Calculated properties

A gain peak (mostly the O-H stretch of hydrogen-bonded OH bonded to Si; the lower in wavenumber of 2 such) in the infrared difference spectrum (after less before, reacting groups only, field normal to the surface, 20 cm-1 line width) of the step O-MoCl4* + H2O → O-MoCl3(OH)* + HCl (earlier: MoCl5 binds at O-H and loses Cl as HCl) on Q³ α-cristobalite SiO₂(101) surface (4.9 SiOH nm⁻²) (1.6 nm² surface cell) was studied in r2SCAN+rVV10 (remark: not checked against measurements; the product may have lower forms), where its infrared intensity gained (per cell, as that of one line of the same height) equals 84 km/mol. Within r2SCAN+rVV10, a gain peak (mostly the bend of OH bonded to two Al and Ru) in the infrared difference spectrum (after less before, reacting groups only, field normal to the surface, 20 cm-1 line width) of the step Ru(dmbd)(CO)3 → Ru(dmbd)(CO)2* + CO (dmbd = 2,3-dimethylbutadiene) on hydroxylated alpha-Al₂O₃ (0001) carrying 15.3 × 10¹⁴ bridging OH/cm² (1.4 nm² surface cell) (remark: not checked against measurements; the product may have lower forms) is found to have an infrared intensity gained (per cell, as that of one line of the same height) of 45 km/mol.